DFT results

| Formula | Symmetry | Theory | Result |
|---|---|---|---|
| Cs2Mg4Cd13 | R3m, no. 160 | r2SCAN | net magnetization 0.00 μB per atom |
| Cs4Pu3O12 | I4/mmm | r2SCAN | highest magnetic moment on any atom 1.91 μB; volume magnetization μ_0M 0.00 T; energy advantage of parallel spin alignment over the best alternative arrangement -14 meV per magnetic atom |
| BeSiB2P4 | I-4, no. 82 | PBE | volume 14.1 Å³ per atom |
| Ag2PdBr6 | I4/m, no. 87 | HSEsol | net magnetization 0.00 μB per atom |
| CsTlHfO3 | Amm2, no. 38 | HSE06 | ΔE_f -2.19 eV per atom |
| Na2In3 | P4132, no. 213 | r2SCAN | volume 29.0 Å³ per atom |
| CaB2O4 | Aea2, no. 41 | TASK | theoretical VBM–CBM gap 7.43 eV |
| TiIrSi | Pnma | r2SCAN | net magnetization 0.00 μB per atom |